Simulation summary

amorphous InGaZnO_x (In/Ga/Zn molar ratio 4/1/1), O atom (neighbours In at 2.17 Å (which has 6 O), In at 2.19 Å (6 O), In at 2.35 Å (6 O), In at 2.40 Å (5 O); 3.86 Å from the defect) at an O vacancy (charge 0; the missing O was bonded to 4 In; nearest metals In at 1.8 Å, In at 2.0 Å, In at 2.4 Å, In at 2.7 Å and In at 3.6 Å) / HSE06 ΔSCF on r²SCAN geometries (remark: not checked against measurements; a learned potential made the glass; it may ionize in a larger cell) / ΔEB(O 1s) with respect to the pristine-film O average: -0.43 eV
non-crystalline HfO2 layer over a non-crystalline InGa3Zn2O8 underlayer, O atom (bonded to 1 H at 0.97 Å, 1 Ga at 1.91 Å and 1 Zn at 1.92 Å; bonded to the added H; 1.5 Å into the amorphous InGa3Zn2O8 from the interface) at Al on Ga's site with added H (charge +1; 1.4 Å into the amorphous InGa3Zn2O8 from the interface) in a stack / PBEsol ΔSCF on HSE06 geometries (remark: atoms' shifts narrowly missed their lab check; one small model of the interface) / O 1s core-level shift relative to the same atom in the defect-free structure: 1.92 eV / initial-state part of the defect-induced O 1s BE shift (same atom, with vs. without the defect): 1.31 eV / final-state relaxation contribution to the O 1s BE shift vs. the same atom with no defect: 0.61 eV
SiO2-covered Si(111) (model #2), O atom (bonded to 2 Si at 1.60 to 1.61 Å with an angle of 162°; 4.4 Å from the defect's centre; 1.8 Å into the amorphous SiO2 from the interface) at a Si dangling bond (backed by three Si, a centre of the Pb family) (charge +1; 1.5 Å into the Si from the interface) in a stack / PBEsol ΔSCF on HSE06 geometries (remark: atoms' shifts narrowly missed their lab check; one small model of the interface; a final state kept from drawing electrons into an empty level) / O 1s XPS peak shift toward higher binding energy from the average position inside the amorphous SiO2 before the defect is introduced: -0.16 eV / O 1s ΔBE (initial-state part, ref. mean BE inside a-SiO2 without the defect): 0.37 eV / final-state contribution to the O 1s core-level shift relative to the mean line inside defect-free amorphous SiO2: -0.53 eV
non-crystalline HfO2 layer over a non-crystalline InGaZnO4 underlayer, O atom (bonded to 1 H at 0.97 Å, 1 Zn at 2.04 Å and 2 In at 2.12 to 2.32 Å; bonded to the added H; 5.4 Å into the amorphous InGaZnO4 from the interface) at interstitial H (charge +1; 5.8 Å into the amorphous InGaZnO4 from the interface) in a stack / HSE06 ΔSCF (remark: atoms' shifts narrowly missed their lab check; one small model of the interface) / O 1s core-level shift relative to the same atom in the defect-free structure: 2.70 eV
Si4O5N2 on Si(001), O atom (bonded to 2 Si at 1.59 to 1.66 Å with an angle of 149°; 2.7 Å from the defect's centre; 0.7 Å into the amorphous Si4O5N2 from the interface) at a regular Si-Si bond with added F (charge -1; 1.0 Å into the Si from the interface) in a stack / HSE06 ΔSCF (remark: atoms' shifts narrowly missed their lab check; one small model of the interface; atoms move off their sites; a bond of the stack has broken) / O 1s XPS peak shift toward higher binding energy from the average position inside the amorphous Si4O5N2 before the defect is introduced: -1.74 eV
amorphous ternary oxide containing indium and zinc in a mole ratio of 5 to 1, O atom (neighbours Zn at 2.00 Å (which has 4 O), In at 2.11 Å (5 O), In at 2.19 Å (6 O), In at 2.41 Å (5 O); 3.24 Å from the defect) at an O vacancy (charge 0; the missing O was bonded to 3 In; nearest metals In at 1.7 Å, In at 1.8 Å, In at 2.1 Å, In at 3.5 Å and In at 3.8 Å) / HSE06 ΔSCF on r²SCAN geometries (remark: not checked against measurements; a learned potential made the glass; it may ionize in a larger cell) / ΔEB(O 1s) with respect to the pristine-film O average: 0.02 eV
HfO2/SiO2 on Si0.75Ge0.25(001) strained to Si, O atom (bonded to 2 Si at 1.58 to 1.74 Å with an angle of 141°; 2.7 Å from the defect's centre; 2.5 Å into the amorphous SiO2 from the Si0.75Ge0.25/SiO2 interface at the channel's upper face) at a Si dangling bond (backed by one Ge, one O and one Si) with added O (charge -1; 0.3 Å into the amorphous SiO2 from the Si0.75Ge0.25/SiO2 interface at the channel's upper face) in a stack / PBEsol ΔSCF on HSE06 geometries (remark: atoms' shifts narrowly missed their lab check; one small model of the interface; the alloy is an ordered stand-in) / O 1s core-level shift relative to the same atom in the defect-free structure: -1.61 eV / initial-state part of the defect-induced O 1s BE shift (same atom, with vs. without the defect): -1.45 eV / final-state relaxation contribution to the O 1s BE shift vs. the same atom with no defect: -0.16 eV
non-crystalline Al2O3 layer over a non-crystalline InGaZn4O7 underlayer, O atom (bonded to 1 Al at 1.77 Å and 2 Zn at 1.88 to 2.02 Å; 2.8 Å from the defect's centre; 0.4 Å into the amorphous Al2O3 from the interface) at an O vacancy (charge 0; 0.1 Å into the amorphous Al2O3 from the interface) in a stack / HSE06 ΔSCF (remark: atoms' shifts narrowly missed their lab check; one small model of the interface; includes a wider rearrangement of the stack) / O 1s XPS peak shift toward higher binding energy from the average position inside the amorphous Al2O3 before the defect is introduced: -1.12 eV
clean (010)-oriented NiSi surface (Pnma convention, b shorter than a and c), O atom (bonded to C and Ti, and to Ni of the surface) of intact adsorbed Ti(OiPr)4, areal coverage of 0.44 per square nanometer / r²SCAN ΔSCF on r²SCAN+rVV10 geometries (remark: not checked against measurements; the thin slab distorts; the surface is metastable, as it has a lower form; partly dissociated, with a bond stretched by over 18%) / core-level O 1s binding-energy shift (relative to O bonded to C and Ti in gaseous Ti(OiPr)4, after adding the adsorbate-free surface's work function): -0.20 eV / initial-state part of the O 1s shift (relative to O bonded to C and Ti in gaseous Ti(OiPr)4, after adding the adsorbate-free surface's work function): 1.99 eV / final-state (screening) part of the O 1s shift (relative to O bonded to C and Ti in gaseous Ti(OiPr)4, after adding the adsorbate-free surface's work function): -2.19 eV
cation-terminated In0.5Ga0.5As(001) capped with Al2O3, O atom (bonded to 3 Al at 1.78 to 1.87 Å; 2.9 Å from the defect's centre; 2.3 Å into the amorphous Al2O3 from the interface) at a Ga dangling bond (backed by two As and one O) with added OH (charge 0; 0.2 Å into the amorphous Al2O3 from the interface) in a stack / r²SCAN ΔSCF on HSE06 geometries (remark: atoms' shifts narrowly missed their lab check; one small model of the interface; the alloy is an ordered stand-in) / O 1s XPS peak shift toward higher binding energy from the average position inside the amorphous Al2O3 before the defect is introduced: -0.08 eV
N-incorporated SiO2 on the polar surfaces of 4H-SiC, O atom (bonded to 2 Si at 1.63 Å with an angle of 122°; 4.3 Å from the defect's centre; 3.1 Å into the amorphous SiO2 from the interface at the Si face (0001) of 4H-SiC) at an O vacancy (charge 0; 5.4 Å into the amorphous SiO2 from the interface at the C face (000-1) of 4H-SiC) in a stack / PBEsol ΔSCF on HSE06 geometries (remark: atoms' shifts narrowly missed their lab check; one small model of the interface) / O 1s XPS peak shift toward higher binding energy from the average position inside the amorphous SiO2 before the defect is introduced: -0.83 eV / O 1s ΔBE (initial-state part, ref. mean BE inside a-SiO2 without the defect): -0.32 eV / final-state contribution to the O 1s core-level shift relative to the mean line inside defect-free amorphous SiO2: -0.51 eV
cubic Y2O3, Ca incorporated on the Y sublattice paired with Si incorporated on the Y sublattice, charge 0, on the Y site with 6 O at 2.25 to 2.33 Å, atom: O with 1 Si at 1.67 Å, 2 Y at 2.53 to 2.55 Å and 1 Ca at 2.78 Å, 1.7 Å from the defect / PBEsol ΔSCF on r²SCAN geometries (remark: such values missed their lab check) / EB(O 1s) − EB(O 1s, perfect crystal): 0.64 eV
amorphous InGaZnO_x (In/Ga/Zn molar ratio 3/2/1), O atom (neighbours In at 2.09 Å (which has 5 O), In at 2.10 Å (5 O), In at 2.14 Å (6 O); 2.57 Å from the defect) at interstitial H (charge -1; as H on metal; nearest metals In at 1.8 Å, In at 2.2 Å, Ga at 3.0 Å, Zn at 3.6 Å and In at 3.7 Å) / HSE06 ΔSCF on r²SCAN geometries (remark: not checked against measurements; a learned potential made the glass; usually not the lowest form at this charge; includes a lasting rearrangement of the glass; without the cell's charged background, about 0.2 eV higher per unit of positive charge) / ΔEB(O 1s) with respect to the pristine-film O average: -0.77 eV
amorphous ternary oxide containing indium and zinc in a mole ratio of 1 to 5, O atom (neighbours Zn at 1.91 Å (which has 4 O), Zn at 1.98 Å (5 O), Zn at 2.05 Å (5 O), In at 2.21 Å (6 O); 3.62 Å from the defect) at an O vacancy holding two H (charge 0; as two H on metals; the missing O was bonded to 2 In and 2 Zn; nearest metals Zn at 1.9 Å, In at 2.2 Å, In at 2.5 Å, Zn at 2.7 Å and Zn at 3.6 Å) / r²SCAN ΔSCF (remark: not checked against measurements; a learned potential made the glass) / ΔEB(O 1s) with respect to the pristine-film O average: -0.42 eV
hydroxylated monoclinic HfO2 (-111) facet with 2.3 terminal OH and 2.3 μ-OH groups per nm², O atom (in C4H13N2OSn; bonded to H and Sn, and to Hf of the surface) of the adsorbed product of the step O-Sn(NMe2)3* + H2O → O-Sn(NMe2)2(OH)* + HNMe2 (earlier: Sn(NMe2)4 binds at O-H and loses NMe2 as HNMe2), areal coverage of 0.76 per square nanometer / r²SCAN ΔSCF on r²SCAN+rVV10 geometries (remark: not checked against measurements; the product may have lower forms) / ΔBE(O 1s) vs. gas-phase H2O (reference O bonded to 2 H): -2.48 eV / initial-state contribution to the O 1s core-level shift relative to O bonded to 2 H in gas-phase H2O: 0.84 eV / final-state relaxation contribution to the O 1s chemical shift from oxygen bonded to 2 hydrogen atoms in the free H2O molecule: -3.32 eV
sapphire (Al2O3), La incorporated on the Al sublattice paired with a native O interstitial, charge 0, atom: O with 1 O at 1.44 Å, 1 Al at 1.73 Å and 1 La at 2.37 Å, part of the defect / PBEsol ΔSCF on r²SCAN geometries (remark: such values missed their lab check) / EB(O 1s) − EB(O 1s, perfect crystal): 0.78 eV
HfO2/Si(001), O atom (bonded to 1 Si at 1.64 Å and 1 Hf at 2.07 Å with an angle of 136°; 4.1 Å from the defect's centre; 0.9 Å into the amorphous HfO2 from the interface) at a Si dangling bond (backed by two Si and one O) with added OH (charge 0; 0.4 Å into the amorphous HfO2 from the interface) in a stack / r²SCAN ΔSCF on HSE06 geometries (remark: atoms' shifts narrowly missed their lab check; one small model of the interface) / O 1s XPS peak shift toward higher binding energy from the average position inside the amorphous HfO2 before the defect is introduced: 0.41 eV
ZrO2/SiO2/Si(001), O atom (bonded to 2 Si at 1.59 to 1.67 Å with an angle of 139°; 3.5 Å from the defect's centre; 0.8 Å into the amorphous SiO2 from the Si/SiO2 interface at the channel's lower face) at a Si dangling bond (backed by three Si) (charge -1; 0.4 Å into the Si from the Si/SiO2 interface at the channel's lower face) in a stack / r²SCAN ΔSCF on HSE06 geometries (remark: atoms' shifts narrowly missed their lab check; one small model of the interface) / O 1s core-level shift relative to the same atom in the defect-free structure: -0.46 eV
Al2O3-covered 4H-SiC(0001), O atom (bonded to 3 Al at 1.79 to 1.96 Å; 4.8 Å from the defect's centre; 4.0 Å into the amorphous Al2O3 from the interface at the C face (000-1) of 4H-SiC) at an O vacancy (charge -2; 1.8 Å into the amorphous Al2O3 from the interface at the C face (000-1) of 4H-SiC) in a stack / HSE06 ΔSCF (remark: atoms' shifts narrowly missed their lab check; one small model of the interface) / O 1s XPS peak shift toward higher binding energy from the average position inside the amorphous Al2O3 before the defect is introduced: -0.63 eV
non-crystalline SiO2 layer over a non-crystalline InGaZnO4 underlayer, O atom (bonded to 1 H at 0.99 Å, 1 Si at 1.69 Å and 1 Zn at 2.05 Å; bonded to the added H; 0.2 Å into the amorphous InGaZnO4 from the interface) at an O vacancy with added H and F (charge +2; 0.3 Å into the amorphous InGaZnO4 from the interface) in a stack / HSE06 ΔSCF (remark: atoms' shifts narrowly missed their lab check; one small model of the interface; includes a wider rearrangement of the stack) / O 1s core-level shift relative to the same atom in the defect-free structure: 2.93 eV
amorphous In-Ga-Zn oxide (In:Ga:Zn = 3:1:1), O atom (neighbours Zn at 2.02 Å (which has 5 O), In at 2.18 Å (6 O), In at 2.25 Å (6 O), In at 2.25 Å (6 O)), defect-free, quenched sample 7 / HSE06 ΔSCF on r²SCAN geometries (remark: not checked against measurements; a learned potential made the glass) / ΔEB(O 1s) with respect to the pristine-film O average: -0.30 eV
orthorhombic Hf0.5Zr0.5O2 between W(001) electrodes, O atom (bonded to 2 Zr at 2.17 to 2.28 Å, 1 Hf at 2.21 Å and 1 La at 2.54 Å; bonded to the added La; 4.0 Å into the orthorhombic Hf0.5Zr0.5O2 from the electrode's outer plane that the polarization points towards) at La on Hf's site (2.4 Å into the orthorhombic Hf0.5Zr0.5O2 from the electrode's outer plane that the polarization points towards) in a stack / LAK ΔSCF on r²SCAN geometries (remark: atoms' shifts narrowly missed their lab check; one small model of the interface; the shift's zero is unsure by a few tenths of an eV) / chemical shift of the O 1s line relative to its mean in defect-free orthorhombic Hf0.5Zr0.5O2 3 to 5.5 Å from the metal: -0.22 eV
non-crystalline HfO2 layer over a non-crystalline In3GaZn2O8 underlayer, O atom (bonded to 1 Zn at 1.98 Å and 3 Hf at 2.06 to 2.55 Å; 2.1 Å from the defect's centre; 1.8 Å into the amorphous HfO2 from the interface) at an O vacancy (charge 0; 0.1 Å into the amorphous HfO2 from the interface) in a stack / PBEsol ΔSCF on HSE06 geometries (remark: atoms' shifts narrowly missed their lab check; one small model of the interface) / O 1s core-level shift relative to the same atom in the defect-free structure: 0.13 eV / initial-state part of the defect-induced O 1s BE shift (same atom, with vs. without the defect): 0.34 eV / final-state relaxation contribution to the O 1s BE shift vs. the same atom with no defect: -0.21 eV
GeO2/Ge(001), O atom (bonded to 2 Ge at 1.75 to 1.87 Å with an angle of 106°; 2.2 Å from the defect's centre; 2.0 Å into the amorphous GeO2 from the interface) at interstitial H (charge -1; 0.1 Å into the amorphous GeO2 from the interface) in a stack / r²SCAN ΔSCF on HSE06 geometries (remark: atoms' shifts narrowly missed their lab check; one small model of the interface; includes a wider rearrangement of the stack; atoms move off their sites) / O 1s core-level shift relative to the same atom in the defect-free structure: -1.04 eV